According to PET-OMat-S (machine-learned potential), Hf3V3GeSi2 in P-62m has a bulk modulus of 162 GPa.